Calculated properties

Crystal; Space group; Method; Result
RbLi₂(IO₃)₃; P2₁/c; HSE; "calculated lowest direct bandgap 5.32 eV; calculated fundamental gap including spin–orbit effects 5.22 eV; calculated lowest direct bandgap including spin-orbit interaction 5.28 eV"
Cs(NH₃)NH₂; Pnma; HSE; "calculated lowest direct bandgap 3.62 eV; calculated fundamental gap including spin–orbit effects 3.62 eV"
NaSc(SO₄)₂; C2/m; HSE; "calculated lowest direct bandgap 6.18 eV; calculated fundamental gap including spin–orbit effects 6.18 eV"
C₁₈H₄F₄N₄S₄; P1̄; HSE; "calculated lowest direct bandgap 2.16 eV; calculated fundamental gap including spin–orbit effects 1.82 eV"
TlMgAuSe₂; P2/c; HSE; "calculated lowest direct bandgap 2.19 eV; calculated fundamental gap including spin–orbit effects 1.69 eV; calculated lowest direct bandgap including spin-orbit interaction 2.03 eV"
Rb₃NpCl₇; Cm; HSE; calculated lowest direct bandgap 3.01 eV
InOF-1 (C₁₆H₈In₂O₁₀); -; HSE; "calculated lowest direct bandgap 4.41 eV; calculated fundamental gap including spin–orbit effects 4.41 eV"
Tl₂CrO₄; C2/m; HSE; "calculated lowest direct bandgap 3.15 eV; calculated fundamental gap including spin–orbit effects 3.10 eV; calculated lowest direct bandgap including spin-orbit interaction 3.10 eV"